First-principles data

## clean copper (111) surface, reaction Ru(tmm)(CO)3 → Ru(tmm)(CO)2* + CO* (Ru(tmm)(CO)3 = tricarbonyl(trimethylenemethane)ruthenium) at a full inhibitor layer of (dimethylamino)dimethyl(octyl)silane (bound by SiMe2(nOct)(NMe2) → SiC12H28N* + ½ H2; 1.3 per nm²), 1.48 nm² cell, gas at 10 Pa
transition-state theory on optB88-vdW//r2SCAN+rVV10 results
remark: not checked against measurements; from a constrained structure, not a true saddle; the inhibitors move aside, over an unknown barrier; the product can fall back, so it assumes a further step that takes 1 s; the top may be a constrained point on the way into the layer; with estimated vibrations
log10 of the net rate per site in s⁻¹, ignoring competing reactions (150 °C): -7.2
log10 of the net rate per site in s⁻¹, ignoring competing reactions (250 °C): -7.5
log10 of the net rate per site in s⁻¹, ignoring competing reactions (350 °C): -8.4

## clean ruthenium (0001) surface, reaction [C4H9S]* + SiH2(NEt2)2 → NEt2* + [C4H9S]SiH2(NEt2) (SiH2(NEt2)2 = bis(diethylamino)silane) at a full inhibitor layer of butanethiol (bound by BuSH → C4H9S* + ½ H2; 5.7 per nm²), 1.57 nm² cell, gas at 10 Pa
transition-state theory on r2SCAN+rVV10 results
remark: not checked against measurements; from a constrained structure, not a true saddle; the final products' energy is unknown; with estimated vibrations
log10 of the net rate per site in s⁻¹, ignoring competing reactions (150 °C): -82.0
log10 of the net rate per site in s⁻¹, ignoring competing reactions (250 °C): -67.0
log10 of the net rate per site in s⁻¹, ignoring competing reactions (350 °C): -56.8

## Si$_{3}$N$_{4}$ (amorphous, 4.3 F and 4.3 NH per nm² of surface), reaction N-H* + RuCp2 → N-Ru(C5H5)* + CpH (RuCp2 = bis(cyclopentadienyl)ruthenium), 1.16 nm² cell, gas at 10 Pa
transition-state theory on ωB97M-V//r2SCAN+rVV10 results
remark: r2SCAN+rVV10 missed its lab check on sticking probabilities; a higher saddle may lie on the way; its edge-sharing tetrahedra may be unusually reactive; one patch of a glass that a learned potential made; the product can fall back, so it assumes a further step that takes 1 s; the slab has a lower form
log10 of the net rate per site in s⁻¹, ignoring competing reactions (150 °C): -25.3
log10 of the net rate per site in s⁻¹, ignoring competing reactions (250 °C): -19.8
log10 of the net rate per site in s⁻¹, ignoring competing reactions (350 °C): -16.4
log10 of the net rate per site in s⁻¹, ignoring competing reactions (450 °C): -14.1

## pristine (100) surface of TiN, reaction MoO2Cl2 → MoO2Cl* + Cl* at a full inhibitor layer of 2,2,6,6-tetramethyl-3,5-heptanedione (enol) (bound by Hthd → C11H19O2* + ½ H2; 1.7 per nm²), 1.78 nm² cell, gas at 10 Pa
transition-state theory on rev-vdW-DF2//r2SCAN+rVV10 results
remark: not checked against measurements; from a constrained structure, not a true saddle; its electronic state is in doubt; the adsorbed precursor is ionized, so this holds only at about one per cell; the rate leaves out the wait in a deeper state, so may be far too fast; the top may be a constrained point on the way into the layer; with estimated vibrations
log10 of the net rate per site in s⁻¹, ignoring competing reactions (250 °C): 4.2
log10 of the net rate per site in s⁻¹, ignoring competing reactions (400 °C): 3.9
log10 of the net rate per site in s⁻¹, ignoring competing reactions (550 °C): 3.4

## clean molybdenum (110) surface, reaction Ta(NtBu)(NMe2)3 → C10H26N4Ta* + H* (by C-H scission; Ta(NtBu)(NMe2)3 = (tert-butylimido)tris(dimethylamido)tantalum) at a full inhibitor layer of aniline (bound by aniline → C6H6N* + ½ H2; 2.6 per nm²), 1.54 nm² cell, gas at 10 Pa
transition-state theory on r2SCAN+rVV10 results
remark: not checked against measurements; an unconfirmed saddle; other bonds change too; with estimated vibrations
log10 of the net rate per site in s⁻¹, ignoring competing reactions (150 °C): -16.6
log10 of the net rate per site in s⁻¹, ignoring competing reactions (250 °C): -14.6
log10 of the net rate per site in s⁻¹, ignoring competing reactions (350 °C): -13.3

## OH-terminated amorphous HfO$_{2}$ (6.7 OH nm⁻²), reaction [C6H6N]* + LaCp3 → C5H5* + [C6H6N]La(C5H5)2 (LaCp3 = tris(cyclopentadienyl)lanthanum) at a full inhibitor layer of aniline (bound by aniline + OH* → C6H6N* + H2O; 4.2 per nm²), 1.19 nm² cell, gas at 10 Pa
transition-state theory on optB88-vdW//r2SCAN+rVV10 results
remark: not checked against measurements; from a constrained structure, not a true saddle; one patch of a glass that a learned potential made; the constraint may raise the top; with estimated vibrations
log10 of the net rate per site in s⁻¹, ignoring competing reactions (150 °C): -16.9
log10 of the net rate per site in s⁻¹, ignoring competing reactions (250 °C): -13.6
log10 of the net rate per site in s⁻¹, ignoring competing reactions (350 °C): -11.6

## clean tungsten (110) surface, reaction WOCl4 → WOCl4* (between the inhibitors) at a full inhibitor layer of butanethiol (bound by BuSH → C4H9S* + ½ H2; 6.1 per nm²), less one molecule per cell,, 1.48 nm² cell, gas at 10 Pa
transition-state theory on r2SCAN+rVV10 results
remark: not checked against measurements; a lower path may exist; from a constrained structure, not a true saddle; its electronic state is in doubt; the adsorbed precursor is ionized, so this holds only at about one per cell; the inhibitors move aside, over an unknown barrier; the reference layer relaxed to a lower form; the top may be a constrained point on the way into the layer; with estimated vibrations
log10 of the net rate per site in s⁻¹, ignoring competing reactions (250 °C): 4.1
log10 of the net rate per site in s⁻¹, ignoring competing reactions (400 °C): 4.0
log10 of the net rate per site in s⁻¹, ignoring competing reactions (550 °C): 3.8

## amorphous Al$_{2}$O$_{3}$ with 7.2 OH per nm², carrying the product of O-H* + MoO$_{2}$Br$_{2}$ → O-MoO$_{2}$Br* + HBr, reaction MoO2Br* + H2 → MoHO2* + HBr, 1.11 nm² cell, gas at 10 Pa
transition-state theory on ωB97M-V//r2SCAN+rVV10 results
remark: not checked against measurements; one patch of a glass that a learned potential made; the slab has a lower form
log10 of the net rate per site in s⁻¹, ignoring competing reactions (150 °C): -18.0
log10 of the net rate per site in s⁻¹, ignoring competing reactions (250 °C): -14.1
log10 of the net rate per site in s⁻¹, ignoring competing reactions (350 °C): -11.4
log10 of the net rate per site in s⁻¹, ignoring competing reactions (450 °C): -9.5

## Si(100)-(2×1), with one NH2 and one H on each dimer, and every NH2 on the same side of the row, reaction N-H* + Ru(dmbd)(CO)3 → N-Ru(CO)3(dmbd·H)* (Ru(dmbd)(CO)3 = tricarbonyl(2,3-dimethylbutadiene)ruthenium), 1.18 nm² cell, gas at 10 Pa
transition-state theory on ωB97M-V//r2SCAN+rVV10 results
remark: r2SCAN+rVV10 missed its lab check on sticking probabilities; a lower path may exist; the product can fall back, so it assumes a further step that takes 1 s; with estimated vibrations
log10 of the net rate per site in s⁻¹, ignoring competing reactions (150 °C): -21.9
log10 of the net rate per site in s⁻¹, ignoring competing reactions (250 °C): -20.6
log10 of the net rate per site in s⁻¹, ignoring competing reactions (350 °C): -19.6
log10 of the net rate per site in s⁻¹, ignoring competing reactions (450 °C): -18.9

## Mo native oxide, modeled as a-MoO$_{3}$ with 4.1 OH/nm², reaction C4H12NOSi* + H2 → C4H13NOSi + H* at a full inhibitor layer of bis(dimethylamino)dimethylsilane (bound by SiMe2(NMe2)2 + H* → SiC4H12N* + C2H7N; 2.0 per nm²), 1.46 nm² cell, gas at 10 Pa
transition-state theory on r2SCAN+rVV10 results
remark: this method missed its lab check on layers' densities and losses; one patch of a glass that a learned potential made; with estimated vibrations
log10 of the net rate per site in s⁻¹, ignoring competing reactions (150 °C): -18.8
log10 of the net rate per site in s⁻¹, ignoring competing reactions (250 °C): -14.4
log10 of the net rate per site in s⁻¹, ignoring competing reactions (350 °C): -11.5
log10 of the net rate per site in s⁻¹, ignoring competing reactions (450 °C): -9.3

## low-cristobalite SiO$_{2}$(101) carrying 4.9 single (non-geminal) silanols per nm², reaction Ru(PhEt)(Et-chd) → Ru(PhEt)* + Et-chd (with further changes of bonds; Ru(PhEt)(Et-chd) = (1-ethyl-1,4-cyclohexadiene)(ethylbenzene)ruthenium), 1.63 nm² cell, gas at 10 Pa
transition-state theory on r2SCAN+rVV10 results
remark: this method missed its lab check on sticking probabilities; a lower path may exist; other bonds change too; the saddle covers only part of the step; the saddle may be that of another motion; with estimated vibrations
log10 of the net rate per site in s⁻¹, ignoring competing reactions (150 °C): -12.8
log10 of the net rate per site in s⁻¹, ignoring competing reactions (250 °C): -10.8
log10 of the net rate per site in s⁻¹, ignoring competing reactions (350 °C): -9.4
log10 of the net rate per site in s⁻¹, ignoring competing reactions (450 °C): -8.3

## w-CoO(0001) with a bridging OH density of 5.7 × 10¹⁴ cm⁻² (Co native oxide model), reaction O-H* + RuCpEt(CO)2 → O-RuEt(CO)2* + CpH (RuCpEt(CO)2 = dicarbonyl(cyclopentadienyl)(ethyl)ruthenium), 1.40 nm² cell, gas at 10 Pa
transition-state theory on HSE06-D3(BJ)//r2SCAN+rVV10 results
remark: r2SCAN+rVV10 missed its lab check on sticking probabilities
log10 of the net rate per site in s⁻¹, ignoring competing reactions (150 °C): -14.1
log10 of the net rate per site in s⁻¹, ignoring competing reactions (250 °C): -11.8
log10 of the net rate per site in s⁻¹, ignoring competing reactions (350 °C): -10.2
log10 of the net rate per site in s⁻¹, ignoring competing reactions (450 °C): -9.0

## bare Co(0001), reaction [C2H5O]* + HfCl4 → Cl* + [C2H5O]HfCl3 at a full inhibitor layer of ethanol (bound by EtOH → C2H5O* + ½ H2; 5.4 per nm²), less one molecule per cell,, 1.47 nm² cell, gas at 10 Pa
transition-state theory on optB88-vdW//r2SCAN+rVV10 results
remark: not checked against measurements; from a constrained structure, not a true saddle; other bonds change too; the reference layer relaxed to a lower form; the top may be a constrained point on the way into the layer; with estimated vibrations
log10 of the net rate per site in s⁻¹, ignoring competing reactions (150 °C): -0.2
log10 of the net rate per site in s⁻¹, ignoring competing reactions (250 °C): -0.2
log10 of the net rate per site in s⁻¹, ignoring competing reactions (350 °C): -0.2

## amorphous TiO2 with 4.1 OH per nm², carrying the product of O-H* + Mo(MeCp)(CO)2(NO) → O-Mo(CO)2(NO)* + MeCpH, reaction Mo(CO)2(NO)* + H2 → Mo(CO)(NO)(H2)* + CO, 1.46 nm² cell, gas at 10 Pa
transition-state theory on r2SCAN+rVV10 results
remark: not checked against measurements; one patch of a glass that a learned potential made; with estimated vibrations
log10 of the net rate per site in s⁻¹, ignoring competing reactions (150 °C): -19.4
log10 of the net rate per site in s⁻¹, ignoring competing reactions (250 °C): -15.2
log10 of the net rate per site in s⁻¹, ignoring competing reactions (350 °C): -12.4
log10 of the net rate per site in s⁻¹, ignoring competing reactions (450 °C): -10.3

## model native oxide of W: a-WO$_{3}$, 4.1 OH nm⁻², reaction Ru(PhEt)(Et-chd) → Ru(PhEt)* + Et-chd (Ru(PhEt)(Et-chd) = (1-ethyl-1,4-cyclohexadiene)(ethylbenzene)ruthenium), 1.46 nm² cell, gas at 10 Pa
transition-state theory on HSE06-D3(BJ)//r2SCAN+rVV10 results
remark: r2SCAN+rVV10 missed its lab check on sticking probabilities; a lower path may exist; an electron probably moves on adsorption; an upper limit; crowded by its periodic images; from a constrained structure, not a true saddle; its electronic state is in doubt; one patch of a glass that a learned potential made; the adsorbed molecule is an ion; with estimated vibrations
log10 of the net rate per site in s⁻¹, ignoring competing reactions (150 °C): -3.6
log10 of the net rate per site in s⁻¹, ignoring competing reactions (250 °C): -3.2
log10 of the net rate per site in s⁻¹, ignoring competing reactions (350 °C): -3.0
log10 of the net rate per site in s⁻¹, ignoring competing reactions (450 °C): -2.7

## 4H-SiC(0001) with 1 ML of H (one atop each surface Si), reaction Si-H* + HfCp(NMe2)3 → Si-NMe2* + HfH(C5H5)(NMe2)2 (HfCp(NMe2)3 = (cyclopentadienyl)tris(dimethylamido)hafnium), 0.98 nm² cell, gas at 10 Pa
transition-state theory on rev-vdW-DF2//r2SCAN+rVV10 results
remark: this method missed its lab check on sticking probabilities; on the hexagonally stacked one of this polytype's two terraces; with estimated vibrations
log10 of the net rate per site in s⁻¹, ignoring competing reactions (150 °C): -32.6
log10 of the net rate per site in s⁻¹, ignoring competing reactions (250 °C): -27.2
log10 of the net rate per site in s⁻¹, ignoring competing reactions (350 °C): -23.5
log10 of the net rate per site in s⁻¹, ignoring competing reactions (450 °C): -20.8